Calculated properties

The (100) face of CuNb$_{2}$O$_{6}$ (copper niobium oxide) (P-1, #2) (14.6 Å film) was studied in HLE16 (remark: not the ground state), where its largest local magnetic moment (spin contribution) equals 0.500 μB.